Computed values

DFT (PBEsol) gives MgHg2S3 (space group Cc) (+1.2% uniaxial strain along [010]) a softest optical mode frequency at q = 0 (negative if unstable) of 23.48 cm^-1.

r2SCAN meta-GGA predicts that ordered Si₀.₁₂₅Ge₀.₈₇₅ (space group #115) (at p = 8 GPa) has a softest optical mode frequency at q = 0 (negative if unstable) of 68.98 cm^-1.

MEAM (force field) gives rock salt titanium monocarbide (space group #225) (uniaxial strain ∥ [110]: +1%) a softest optical mode frequency at q = 0 (negative if unstable) of 687.5 cm^-1.

MACE-MPA-0 (machine-learned potential) predicts that FePt₄ (space group #87) has a softest optical mode frequency at q = 0 (negative if unstable) of 86.49 cm^-1.